At the r2SCAN+rVV10//rev-vdW-DF2 level, the surface reaction RhCl(CO)_ads → RhCl_ads + CO_ads on Rh(211) with an O precoverage of 15.0 × 10¹⁴ atoms/cm² (1.07 nm² cell) (remark: the same calculation in rev-vdW-DF2 missed its lab check on clean surfaces' barriers; the surface itself rearranges; the layer rearranges into a higher form than its reference, and a lower one may exist; an adsorbed state may be short-lived; the search may have missed a lower arrangement of the layer; the slab's lower magnetic state isn't used) shows an ETS − E(separately adsorbed products) of 2.09 eV.
According to r2SCAN+rVV10, the band of the Co-C stretch of CH bonded to two C and Co (mixed with the motion of the slab's own bonds; one mode per cell) at the reacting site after the step aniline → NHPh* + H* (aniline dissociates at a bond to H) on pristine Co(0001) slab (0.8 nm² cell) (remark: such values missed their lab check in r2SCAN+rVV10; the product may have lower forms) has a wave number (harmonic) of 311 1/cm and a harmonic band position after H → D exchange of 305 1/cm.